Calculated properties

Compound, Symmetry, System, Theory, Remark, Result
clean 2×1-reconstructed Si(001) surface, -, "band of the rock of SiH3 bonded to Si (the lower in wavenumber of 2 such; one mode per cell) at the reacting site after the step Si2H6(g) → Si2H5* + H* (at the two atoms of one dimer (bare Si and bare C)), simulation cell of 2.4 nm²", rev-vdW-DF2, the product may have lower forms, wave number (harmonic) 460 cm^-1
monoclinic HfO2, P21/c, "vacancy of O next to interstitial H, charge -1, at a 4-fold site of O, C1 symmetry, local vibrational mode: the 3rd highest of 3", PBEsol at r²SCAN's lattice, may lie within the host's longitudinal optical band, wave number within the harmonic approximation 781 cm^-1